DFT results

| Compound | Space group | Case | Functional | Intrinsic resistivity at 300 K [uOhm cm] |
|---|---|---|---|---|
| intermetallic HfPt2Cu | I4/mmm, #139 | - | GGA-PBEsol | 9.0 |
| YNiP2 | I-4m2 | - | r²SCAN | 20.9 |
| intermetallic BaRhIrSn2 | I-4m2, #119 | - | GGA-PBEsol | 28.9 |
| intermetallic ScIrCu6 | Fm-3m, #225 | - | GGA-PBEsol | 47.9 |
| hafnium ruthenium silicide HfRu2Si2 | I4/mmm, #139 | - | r²SCAN | 20.5 |
| intermetallic TiAuZn2 | P4/mmm, #123 | - | GGA-PBEsol | 25.3 |
| intermetallic Nb3Ta4Mo | P4/mmm, #123 | - | GGA-PBEsol | 15.0 |
| LaCuSi | P-6m2 | - | GGA-PBEsol | 50.9 |
| ordered TaW0.5Mo0.5P2 | Pmm2, #25 | - | GGA-PBEsol | 28.5 |
| zirconium aluminum nitride Zr2AlN | R-3m, #166 | on the lattice of Ti2AlN | GGA-PBEsol | 20.7 |
| NbV2Au3 | P4/mmm | - | GGA-PBEsol | 22.8 |
| intermetallic Ti2NbAl9 | Fmmm, #69 | - | GGA-PBEsol | 15.6 |
| intermetallic RuCuAl2 | Cm, #8 | on the lattice of NiCuAl2 | GGA-PBEsol | 15.7 |
| Ti2BP | P63/mmc | - | r²SCAN | 17.4 |
| intermetallic ScRhGa5 | P4/mmm, #123 | - | r²SCAN | 16.6 |
| Au2Pd2In | C2/m | on the lattice of Au2Cu2In | r²SCAN | 3.5 |